DFT results

bare Ru(0001), reaction Ru(EtCp)2 → C14H17Ru* + H* (by C-H scission; Ru(EtCp)2 = bis(ethylcyclopentadienyl)ruthenium) at a full inhibitor layer of bis(dimethylamino)dimethylsilane (bound by SiMe2(NMe2)2 → SiC6H17N2* + ½ H2; 1.9 per nm²), less one molecule per cell,, 1.57 nm² cell
functional: r²SCAN+rVV10
remark: not checked against measurements; an unconfirmed saddle
ETS relative to the separated reactants: -0.61 eV
barrier height measured from the adsorbed state: 0.57 eV
shift of the transition-state energy by the inhibitor, inhibited less uninhibited surface, each at its best site: 1.68 eV

clean TiN (100) facet, reaction MoF6 → MoF6* (between the inhibitors) at a full inhibitor layer of bis(dimethylamino)dimethylsilane (bound by SiMe2(NMe2)2 → SiC4H12N* + C2H6N*; 1.1 per nm²), less one molecule per cell,, lateral cell area: 1.78 nm²
functional: optB88-vdW//r²SCAN+rVV10
remark: not checked against measurements; a lower path may exist; the top may be a constrained point on the way into the layer
ETS relative to the separated reactants: -1.66 eV
barrier height measured from the adsorbed state: 3.24 eV

amorphous Si3N4 with surface densities of 4.3 NH2 and 4.3 NH per nm², reaction Mo(CO)6 → MoC6O6(NH2)* (in which the surface's Si-N bond parts, with what it took from the surface in brackets) at a full inhibitor layer of 1,2,4-triazole (bound by triazole + NH2* → C2H2N3* + NH3; 3.4 per nm²), less one molecule per cell,, lateral cell area: 1.16 nm²
functional: rev-vdW-DF2//r²SCAN+rVV10
remark: not checked against measurements; its edge-sharing tetrahedra may be unusually reactive; one patch of a glass that a learned potential made; the slab has a lower form
ETS relative to the separated reactants: 1.46 eV
barrier height measured from the adsorbed state: 2.07 eV
shift of the transition-state energy by the inhibitor, inhibited less uninhibited surface, each at its best site: 0.42 eV
E(adsorbed products) − E(separated reactants): -0.16 eV

amorphous-phase HfSiO4, reaction Si-O + H2O → Si-OH + H-O of one molecule with one Si-O bond, at one typical 1.61 Å bond of the attacked SiO4 unit, leaving O shared by 1 Si and 2 Hf, its other bonds at 96° and 159° to this one
functional: r²SCAN on r²SCAN+rVV10 geometries
remark: barely checked against measurements; a learned potential made the glass; other bonds change too; probably about 0.2 eV too low, to judge by coupled cluster on molecules; the search is unsure in glasses with a metal; the attacked bond doesn't fully break
energy of the transition state with respect to the separated reactants (free molecule and glass): 1.39 eV

bare Mo(110), reaction [C4H9S]* + Hf(NMe2)4 → NMe2* + [C4H9S]Hf(NMe2)3 (Hf(NMe2)4 = tetrakis(dimethylamido)hafnium) at a full inhibitor layer of butanethiol (bound by BuSH → C4H9S* + ½ H2; 5.9 per nm²), 1.54 nm² cell
functional: optB88-vdW//r²SCAN+rVV10
remark: not checked against measurements; an inhibitor lifts off the surface, over an unknown barrier; from a constrained structure, not a true saddle
ETS relative to the separated reactants: 5.96 eV
barrier height measured from the adsorbed state: 6.77 eV

non-crystalline HfO2 with 6.7 surface OH groups per square nanometer, reaction [C4H12NSi]* + Ru(tmm)(CO)3 → [C4H12NSi]Ru(tmm)(CO)2* + CO (Ru(tmm)(CO)3 = tricarbonyl(trimethylenemethane)ruthenium) at a full inhibitor layer of bis(dimethylamino)dimethylsilane (bound by SiMe2(NMe2)2 + H* → SiC4H12N* + C2H7N; 1.7 per nm²), lateral cell area: 1.19 nm²
functional: optB88-vdW//r²SCAN+rVV10
remark: not checked against measurements; an unconfirmed saddle; one patch of a glass that a learned potential made
ETS relative to the separated reactants: 1.28 eV
barrier height measured from the adsorbed state: 1.98 eV

non-crystalline TiO2 with 4.1 surface OH groups per square nanometer, reaction O-[C6H11]* + HfCl4 → O-HfCl3* + [C6H11]Cl at a full inhibitor layer of 3-hexyne (bound by hexyne + H* → C6H11*; 2.7 per nm²), less one molecule per cell,, lateral cell area: 1.46 nm²
functional: r²SCAN+rVV10
remark: not checked against measurements; from a constrained structure, not a true saddle; one patch of a glass that a learned potential made
ETS relative to the separated reactants: -0.12 eV
barrier height measured from the adsorbed state: 2.12 eV

non-crystalline Al2O3 with 7.2 surface OH groups per square nanometer, reaction O-H* + AlMe2(OiPr) → O-AlMe2* + iPrOH (AlMe2(OiPr) = isopropoxodimethylaluminium) at a full inhibitor layer of bis(dimethylamino)dimethylsilane (bound by SiMe2(NMe2)2 + H* → SiC4H12N* + C2H7N; 1.8 per nm²), less one molecule per cell,, lateral cell area: 1.11 nm²
functional: r²SCAN+rVV10
remark: not checked against measurements; one patch of a glass that a learned potential made; the slab has a lower form
ETS relative to the separated reactants: -1.65 eV
barrier height measured from the adsorbed state: 0.86 eV
shift of the transition-state energy by the inhibitor, inhibited less uninhibited surface, each at its best site: 0.76 eV
E(adsorbed products) − E(separated reactants): -2.13 eV
reaction energy between isolated reactants and isolated products: -1.09 eV

methylated amorphous SiO2 as a model for SiOCH, with 2.8 Si–CH3 nm⁻² and 1.4 OH nm⁻², reaction O-H* + Ru(chd)(CO)3 → O-Ru(CO)3(chd·H)* (Ru(chd)(CO)3 = tricarbonyl(1,3-cyclohexadiene)ruthenium) at a full inhibitor layer of (dimethylamino)trimethylsilane (bound by SiMe3(NMe2) + H* → SiC3H9* + C2H7N; 0.7 per nm²), lateral cell area: 1.45 nm²
functional: HSE06-D3(BJ)//r²SCAN+rVV10
remark: not checked against measurements; from a constrained structure, not a true saddle; one patch of a glass that a learned potential made; the slab may have a lower form
ETS relative to the separated reactants: 3.48 eV
barrier height measured from the adsorbed state: 4.17 eV
shift of the transition-state energy by the inhibitor, inhibited less uninhibited surface, each at its best site: 2.89 eV

amorphous-phase Zr2Al2O7, reaction Zr-O + H2O → Zr-OH + H-O of one molecule with one Zr-O bond, 2 typical bonds, averaged
functional: r²SCAN+rVV10
remark: barely checked against measurements; a learned potential made the glass; probably about 0.2 eV too low, to judge by coupled cluster on molecules; the search is unsure in glasses with a metal; many such bonds gave no path; the molecule may have easier ways to react; at some sites the attacked bond doesn't fully break; a higher saddle may lie on the way; at some sites a higher saddle may lie on the way
energy of the transition state with respect to the separated reactants (free molecule and glass): 1.99 eV

clean W(110), reaction [C5H4N]* + Mo(PhEt)2 → [C5H4N]Mo(PhEt)* + PhEt (Mo(PhEt)2 = bis(ethylbenzene)molybdenum) at a full inhibitor layer of pyridine (bound by pyridine → C5H4N* + ½ H2; 4.7 per nm²), less one molecule per cell,, lateral cell area: 1.48 nm²
functional: rev-vdW-DF2//r²SCAN+rVV10
remark: not checked against measurements; a structure isn't fully relaxed; from a constrained structure, not a true saddle; the top may be a constrained point on the way into the layer
ETS relative to the separated reactants: 1.83 eV

hydroxylated monoclinic ZrO2(-111), with 4.5 bridging OH per nm², reaction [C4H8O]H* + Hf(NMe2)4 → [C4H8O]Hf(NMe2)3* + HNMe2 (Hf(NMe2)4 = tetrakis(dimethylamido)hafnium) at a full inhibitor layer of butanal (bound by butanal + H* → C4H9O*; 3.0 per nm²), less one molecule per cell,, 1.33 nm² cell
functional: r²SCAN+rVV10
remark: not checked against measurements; an unconfirmed saddle
ETS relative to the separated reactants: -0.90 eV
barrier height measured from the adsorbed state: 1.18 eV